Task: estimate the DFT (PBEsol) result for CoFe₂Ni (space group Pmmm) (+0.5% axial strain in the [010] direction).
Answer: magnetic moment 1.77 μB/atom